Simulation summary

Task: estimate the transition-state theory on HSE06-D3(BJ)//r²SCAN+rVV10 result for tetraisopropoxohafnium adsorbed on a full inhibitor layer of (dimethylamino)trimethylsilane (bound by SiMe3(NMe2) + H* → SiC3H9* + C2H7N; 2.8 per nm²), less one molecule per cell, on amorphous SiO$_2$ surface with an OH density of 4.1 nm⁻² (1.45 nm² supercell) (remark: not checked against measurements; crowded by its periodic images; one patch of a glass that a learned potential made; the slab has a lower form; with estimated vibrations).
Answer: Arrhenius activation energy of molecular desorption (250 °C) 0.84 eV, log10 of the rate constant of molecular desorption in s⁻¹ (150 °C) 9.8, log10 of the rate constant of molecular desorption in s⁻¹ (250 °C) 11.7 and log10 of the rate constant of molecular desorption in s⁻¹ (350 °C) 13.0